Computed values

r2SCAN+rVV10 run on hexagonal GaB₄N₄ (P6̄m2, no. 187) finished: width of the clear window above the lowest plasmon = 2.03 eV, width of the hyperbolic range of photon energy = 2.66 eV, chroma C* = 13, lightness L* = 82, redness a* = -3, yellowness b* = 13